Formula	System	Method	Remark	Result
InGaZnO4 (R3m) with Sb on 4% of the Zn sites (4.9×10²⁰ cm⁻³)	crystal with Ga and Zn in separate layers, periodic array of neutral dopants, at the undoped r2SCAN lattice, site symmetry m, no spin-orbit coupling	TASK on r2SCAN geometries	the same calculation in HSE06 missed its lab check	Fermi energy measured from the top of the valence band 3.450 eV; shift of the absorption edge to higher energy 0.788 eV; m*_e,opt 0.402 m₀; bare plasma frequency ω_p 1.30 eV
hexagonal ZnO (P63mc) with V substituting for 6.25% of the Zn atoms (2.6×10²¹ cm⁻³)	without spin-orbit coupling, periodic arrangement of neutral dopant atoms, undoped bulk r2SCAN cell dimensions	r²SCAN	the same calculation in HSE06 missed its lab check; the Fermi level is uncertain	Fermi energy measured from the top of the valence band 2.909 eV; shift of the absorption edge to higher energy 1.896 eV
tellurium-doped GaP (F-43m) with a dopant concentration of 7.7×10²⁰ atoms/cm³ (3.12% of the phosphorus replaced)	without spin-orbit coupling, periodic arrangement of neutral dopant atoms, undoped bulk r2SCAN cell dimensions	LAK on r2SCAN geometries	the same calculation in HSE06 missed its lab check; the sampled k-points may miss some valleys	Fermi energy measured from the top of the valence band 2.420 eV; m*_e,opt 0.441 m₀; bare plasma frequency ω_p 1.55 eV
In2O3:Sb (Ia-3, [Sb] = 4.8×10²⁰ cm⁻³, 1.56% of In sites)	neutral dopants periodically arranged on sites with 6-fold oxygen coordination, undoped lattice constants from r2SCAN, SOC omitted	r²SCAN	the same calculation in HSE06 missed its lab check; the Fermi level is uncertain	Fermi energy measured from the top of the valence band 2.736 eV; shift of the absorption edge to higher energy 1.103 eV
InAlP2 (space group P-4m2) with 12.5% of the In atoms replaced by Si (1.4×10²¹ cm⁻³)	ordered-alloy model without spin-orbit coupling, periodic arrangement of neutral dopant atoms, undoped bulk r2SCAN cell dimensions	TASK on r2SCAN geometries	the same calculation in HSE06 missed its lab check; the band is ill-defined at some k-points; the Fermi level is uncertain; the sampled k-points may miss some valleys	Fermi energy measured from the top of the valence band 2.726 eV
MgZnO2 (Pmc21) with F replacing 3.12% of the O atoms, i.e. 1.3×10²¹ F atoms per cm³	ordered alloy, periodic array of neutral dopants, site beside 2 Mg and 2 Zn, at the undoped r2SCAN lattice, site symmetry m, no spin-orbit coupling	LAK on r2SCAN geometries	the same calculation in HSE06 missed its lab check; another form is close in energy, and other methods may prefer it	Fermi energy measured from the top of the valence band 3.822 eV; shift of the absorption edge to higher energy 0.980 eV; m*_e,opt 0.517 m₀; bare plasma frequency ω_p 1.88 eV